Simulation summary

orthorhombic LiY2Al2O5S2 (Immm, no. 71)
functional: DFT-r2SCAN
mass density: 4.05 g cm⁻³
energy relative to competing phases: 193 meV/atom
atomization energy per atom: 5.94 eV/atom
density of states at the Fermi level: 0.27 per eV per atom

ZnBe2Se3 (Imm2)
functional: r²SCAN+rVV10
shear modulus μ: 46 GPa
tensile modulus: 114 GPa

La2Pd6Zn (P-3m1)
functional: anisotropic Eliashberg theory in r²SCAN
Tc (anisotropic Eliashberg, r2SCAN, any SOC correction included): 0.0 K

nickel orthosilicate spinel
functional: r²SCAN+U
phonon mean free path at 50% cumulative lattice thermal conductivity at 300 K (BTE, r2SCAN+U): 124.0 nm
four-phonon scattering fraction for heat-carrying modes at 300 K from the Boltzmann transport equation with r2SCAN+U: 3.0 %
enhancement of lattice thermal conductivity by isotopic purification at 300 K (r2SCAN+U): 2.66 %

B2 ScAg (Pm-3m, no. 221), (100) surface plane
functional: DFT-r2SCAN
surface energy σ: 1.44 J m-2

monoclinic Ca4RhAu (C2/c, no. 15)
functional: DFT-r2SCAN
volume: 28.3 Å³ per atom

hexagonal iron distannide (P6_222, no. 180)
functional: DFT-r2SCAN
mass density: 8.28 g cm⁻³
energy relative to competing phases: 154 meV/atom
atomization energy per atom: 3.57 eV/atom
density of states at the Fermi level: 0.42 per eV per atom

BiScO4 (P21212)
functional: G0W0@r²SCAN (with r²SCAN's spin-orbit coupling added)
calculated smallest direct gap from G0W0 with spin-orbit coupling: 2.49 eV
calculated difference between the direct and fundamental band gaps (G0W0+SOC): 0.00 eV

cubic HfNb2O7 (Pa-3, no. 205)
functional: DFT-HSE06
formation energy per atom: -2.99 eV/atom

Sc10Tl4O3 (I4/mmm)
functional: DFT-r2SCAN
formation energy per atom: -1.39 eV/atom

zinc-blende cobalt(II) oxide (F-43m, no. 216)
functional: Boltzmann equation in r²SCAN+U+rVV10
remark: without scattering by spins
lowest directional κL at 300 K (r2SCAN+U, phonon BTE): 68.66 W m-1 K-1
κ_lat anisotropy ratio (max/min) at 300 K from BTE calculations using r2SCAN with a Hubbard U correction: 1.00
average κL at 300 K (r2SCAN+U+vdW): 68.7 W m-1 K-1

orthorhombic Nd2SiP (Cmcm, no. 63)
functional: r²SCAN+rVV10, with independent particles
film extinction coefficient at 193 nm: 2.11
n_film(193 nm): 1.72